Task: estimate the PBEsol on HSE06 geometries result for the Hf interstitial in silicon-I (charge +1, spin 3/2, about Td symmetry, nucleus: Si with 4 Si at 2.34 to 2.36 Å, 4.54 Å from the atom with the most spin, mean of 12 alike) (remark: the isotropic part lacks core polarization).
Answer: ²⁹Si isotropic hyperfine coupling constant -7.00 MHz and ²⁹Si anisotropic hyperfine parameter b (with A∥ = a + 2b) -0.10 MHz